Simulation summary

an isolated system of two neutral argon atoms (lowest electronic state found, spin-unrestricted) was studied in scalar-relativistic MP2 (remark: less sure, as one determinant describes the pair poorly; unlike r2SCAN's), where its net unpaired electron count at an internuclear distance of 0.3 Å equals 0.00 and its net unpaired electron count at an internuclear distance of 1 Å equals 0.00. Within r2SCAN+rVV10, (dimethylamino)trimethylsilane adsorbed on Si$_{0.5}$Ge$_{0.5}$(100)-(2×1) slab with one H adsorbed on each atom of the surface dimers (1.22 nm² cell) (remark: one random arrangement of the alloy) is found to have a nearest-neighbor distance from the molecule's N to surface H of 2.22 Å. The reaction Bi (second layer) + Ge (top layer) → Bi (top layer) + Ge (second layer) (direct exchange between the top two layers; the two bonded atoms swap places directly, with no adatom or vacancy to help) on clean Si(001)-(2×1) with its surface layer replaced by Ge (2.36 nm² cell) was studied in transition-state theory on HSE06-D3(BJ)//r2SCAN+rVV10 (remark: not checked against measurements; its electronic state is in doubt), where its lg(k/s⁻¹) at 400 °C equals 6.8, its lg(k/s⁻¹) at 600 °C equals 8.2, its lg(k/s⁻¹) at 800 °C equals 9.1 and its lg(k/s⁻¹) at 1000 °C equals 9.7. An O atom (of a hydroxyl; neighbours In at 2.14 Å (which has 5 O), In at 2.31 Å (6 O), In at 2.38 Å (6 O); H at 0.977 Å; 0.98 Å from the defect) at an O vacancy holding two H (charge +2; as one H on metal and a hydroxyl; the missing O was bonded to 2 In, 1 Ga and 1 Zn; nearest metals Ga at 1.8 Å, In at 2.2 Å, Zn at 2.5 Å, In at 2.5 Å and In at 3.6 Å) in In-Ga-Zn oxide (amorphous, 2:3:1 metal atomic ratio) was studied in HSE06 on r2SCAN geometries (remark: such values missed their lab check; a learned potential made the glass; the sign means little, as η is near 1), where its ¹⁷O quadrupolar coupling constant C_Q equals 5.67 MHz and its quadrupolar asymmetry parameter η$_Q$ equals 0.97. an isolated pair of neutral Al and Cl atoms (lowest electronic state found, head-on collision, by centre-of-mass energy) was studied in scalar-relativistic CCSD(T) (remark: not checked against measurements), where its minimum internuclear distance at a collision energy of 1000 eV equals 0.4134 Å and its minimum internuclear distance at a collision energy of 3000 eV equals 0.2492 Å. Within r2SCAN+rVV10, the reaction RuO4 → RuO3* + O* at a full inhibitor layer of ethanethiol (bound by EtSH → C2H5S* + ½ H2; 6.3 per nm²) on bare (0001) face of ruthenium (1.57 nm² cell) (remark: not checked against measurements; the inhibitors move aside, over an unknown barrier) is found to have a reaction energy to the adsorbed products, relative to the separated reactants of -2.89 eV. Within r2SCAN, interstitial Ni at the C core of the basal 30° Shockley partial in SiC [P63mc] (4H polytype, Burgers vector 1/3⟨1-100⟩, line along ⟨11-20⟩, glide plane (0001), core structure: glide set, with its core atoms paired along the line, one defect per 12.3 Å of line) is found to have a distance between Ni and its closest neighboring atom at the core, charge 0 of 1.85 Å, a Löwdin charge on Ni at the dislocation core in charge state 0 of 0.80 e, a distance of the lowest-energy site from the dislocation core centre, charge state 0 of 1.3 Å and a percentage excess in Voronoi volume, in the pristine core, at its preferred site in charge state 0 of 3.8 %. Within ωB97M-V//ωB97X-D3(BJ), gaseous TiCl3(NHtBu) (name: (tert-butylamido)trichlorotitanium) is found to have a Ti 3d weight in the excess-electron MO of the relaxed anion of 78 %, a Cl 3p weight in the excess-electron MO of the relaxed anion of 12 %, a contribution from outside the free atoms' occupied shells to the extra electron's orbital in the optimised anion of 8 % and a r.m.s. radius of the attached electron's orbital in the geometry-optimised anion of 1.3 Å. One CO molecule in a-SiO$_2$ (1 OH per 6 Si, Si$_{36}$O$_{75}$H$_6$ supercell) (at one cell's bottleneck, centred 2.33 Å from the nearest atom of the undisturbed glass, closest contact C to O 2.58 Å, at the transition state) was studied in r2SCAN+rVV10 (remark: the glass is a bond-switching model; what the saddle joins is unconfirmed), where its Bader charge q$_{mol}$ of the molecule equals -0.02 e, its intramolecular bond distance equals 1.139 Å, its Δr$_{max}$ of the host atoms equals 0.50 Å and its host strain energy equals 0.19 eV. the pre-addition complex of MoOCl$_3$ with NH$_3$ en route to Mo(NH$_2$)(OH)Cl$_3$ in the gas phase (doublet) was studied in ωB97M-V//ωB97X-D3(BJ) (remark: not checked against measurements), where its H$_{rel}$ (298 K, separated reactants as zero) equals -129.8 kJ/mol. the Σ3 (111)[1-10] symmetric tilt grain boundary in rock-salt MgO was studied in r2SCAN (remark: not checked against measurements), where its E$_{GB}$ equals 0.692 J m⁻² and its excess volume per unit area equals 0.12 Å. LaCo$_2$B$_2$ [#139] (r2SCAN structure) was studied in HSE06 + Boltzmann transport with a constant mean free path (remark: the same calculation in r2SCAN missed its lab check), where its apparent carrier density 1/(e·abs(⟨R$_H$⟩)) at 295 K equals 2.46 ×10²² cm⁻³ and its μ$_H$/λ at 295 K (mean free path λ in nm) equals 1.60 cm2/V·s. Within r2SCAN, an ordered alloy formed by replacing 1 out of every 8 N atoms with As in AlN (aluminium nitride) [#186] (wurtzite structure, neutral Al8N7As cell of symmetry P3m1, in shear on (10-10) along [-12-10], other stresses relaxed) is found to have an Al-N bond length (most elongated bond of this type) under a shear strain of 0% of 1.962 Å, an Al-N bond length (most elongated bond of this type) under a shear strain of 1.4% of 1.967 Å, an Al-N bond length (most elongated bond of this type) under a shear strain of 3.5% of 1.974 Å, an Al-N bond length (most elongated bond of this type) under a shear strain of 7% of 1.989 Å, an Al-N bond length (most elongated bond of this type) under a shear strain of 10.5% of 2.007 Å and an Al-N bond length (most elongated bond of this type) under a shear strain of 14% of 2.031 Å. The band of the N-H stretch of weakly hydrogen-bonded NH bonded to two Si (one mode per cell) at the reacting site before the step N-H* + Hf(NMe2)4 → N-Hf(NMe2)3* + HNMe2 on β-Si$_3$N$_4$(0001) surface terminated with 6.0 NH$_2$ and 6.0 NH per nm² (1.5 nm² cell) was studied in r2SCAN+rVV10 (remark: such values missed their lab check in r2SCAN+rVV10), where its vibrational frequency in the harmonic approximation equals 3394 1/cm and its vibrational wavenumber in the harmonic approximation with hydrogen exchanged for deuterium equals 2479 1/cm. cleavage of the MoOCl–Cl bond in gas-phase MoOCl$_2$ was studied in B2GP-PLYP-D3(BJ)//ωB97X-D3(BJ) (remark: not checked against measurements), where its BDE(0 K) equals 4.44 eV. the reaction Ti(C2H5)I3* → TiI3* + C2H5* on Al-terminated Al3Ti(110) was studied in harmonic transition-state theory on rev-vdW-DF2 (remark: this method missed its lab check on barriers; the saddle has no imaginary mode on a rigid slab), where its log₁₀ of the forward rate constant k$_f$ (s⁻¹) at 200 °C equals 9.4, its log₁₀ of the forward rate constant k$_f$ (s⁻¹) at 300 °C equals 10.1, its log₁₀ of the forward rate constant k$_f$ (s⁻¹) at 400 °C equals 10.6 and its common logarithm of the rate constant of the back reaction in s⁻¹ per site, at 300 °C and unit coverages equals 9.0. Within r2SCAN+rVV10, polar o-Hf$_{0.5}$Zr$_{0.5}$O$_2$ with 6.25% of the cations replaced by Si (stress-free, one quasi-random Hf15Zr15Si2O64 cell, single domain, axis 1 the long one and 3 along the polarization as counted from fluorite) (remark: not checked against measurements) is found to have an elastic stiffness coefficient c44 (Voigt notation) of 81 GPa, an elastic stiffness coefficient c55 (Voigt notation) of 30 GPa and an elastic stiffness coefficient c66 (Voigt notation) of 95 GPa. P on O's site in α-quartz GeO2 [P3121] was studied in HSE06, where its d$_{NN}$(P–O) at q = +1 equals 1.64 Å, its P off-site displacement, q = +1 equals 0.98 Å, its d$_{NN}$(P–Ge) at q = 0 equals 2.22 Å, its P off-site displacement, q = 0 equals 0.74 Å, its d$_{NN}$(P–Ge) at q = -1 equals 2.19 Å and its P off-site displacement, q = -1 equals 0.85 Å. An O atom (bonded to 3 In; 3.39 Å from the defect) at an O vacancy holding one H (charge -1; as H on metal; the missing O was bonded to 1 In, 1 Ga and 2 Zn; nearest metals Zn at 1.9 Å, Zn at 1.9 Å, In at 2.5 Å, Ga at 2.9 Å and In at 3.4 Å) in amorphous In-Ga-Zn oxide (In:Ga:Zn = 1:1:2) was studied in HSE06 on r2SCAN geometries (remark: such values missed their lab check; a learned potential made the glass; it may ionize in a larger cell; metals trap two of the electrons, and in HSE06 such forms are almost never as stable as charge +1; includes a lasting rearrangement of the glass), where its ¹⁷O quadrupolar coupling constant C_Q equals 4.18 MHz. Within r2SCAN, Pt5CdP [P4/mmm] (r2SCAN structure) is found to have a product of bulk resistivity and electron mean free path for current along a, with constant mean free path of 15.7 ×10⁻¹⁶ Ω m², a resistivity–mean free path product for transport along c, constant-λ approximation of 15.3 ×10⁻¹⁶ Ω m² and a resistivity-mean free path product ρλ in the constant-λ approximation (from the orientationally averaged conductivity) of 15.5 ×10⁻¹⁶ Ω m². polar orthorhombic (Pca21) Hf0.5Zr0.5O2 with S on 3.12% of the anion sites (stress-free, one quasi-random Hf16Zr16O62S2 cell, single domain, axis 1 the long one and 3 along the polarization as counted from fluorite) was studied in r2SCAN (remark: not checked against measurements), where its 33 component of the piezoelectric strain tensor d equals -2.2 pm/V, its 31 component of the piezoelectric strain tensor d equals -2.8 pm/V, its 32 component of the piezoelectric strain tensor d equals -2.8 pm/V, its 15 component of the piezoelectric strain tensor d equals -2.9 pm/V, its 24 component of the piezoelectric strain tensor d equals 9.1 pm/V and its d$_{33,f}$ with in-plane substrate clamping, along c equals -4.02 pm/V. an unsupported 6-cation-layer (001) slab cleaved from ferroelectric o-ZrO$_2$ (Pca21) (polar axis c, with 1 × (O replaced by 2 F) on each face per 27 Å² cell, faces named by its polarization as cut) was studied in one-shot HSE06 on r2SCAN+rVV10 orbitals and geometries (remark: not checked against measurements; the film left that phase as it relaxed, and what it became depends on the search), where its area-normalized excess energy ΔE/2A (average of both faces, relative to the crystal and free HF and H$_2$O at 0 K) equals -0.299 J m⁻² and its excess energy over the bulk monoclinic (P21/c) polymorph and free HF and H$_2$O molecules at 0 K equals -20.7 meV per cation. polar orthorhombic (Pca21) HfO$_2$ with Ca on 6.25% of the cation sites and compensating vacancies on 3.12% of the O sites (stress-free, one quasi-random Hf30Ca2O62 cell) was studied in PBEsol, where its orientationally averaged static dielectric constant, clamped cell equals 22.0, its κ along the long axis a (static, fixed strain) equals 19.9, its ε$_{22}$(0), electronic plus ionic, at fixed strain equals 23.1 and its clamped static relative permittivity along the polar axis c equals 23.0. the gas-phase reaction Te(iPr)2 + HF → Te(iPr)F + C3H8 was studied in transition-state theory on CCSD(T)//PBE0-D3(BJ) (remark: not checked against measurements; the barrier from the reactants' complex may be much higher), where its common logarithm of the pseudo-unimolecular rate constant in s⁻¹ at 200 °C with the co-reactant at 100 Pa equals -21.7, its common logarithm of the pseudo-unimolecular rate constant in s⁻¹ at 300 °C with the co-reactant at 100 Pa equals -17.3 and its common logarithm of the pseudo-unimolecular rate constant in s⁻¹ at 400 °C with the co-reactant at 100 Pa equals -14.2.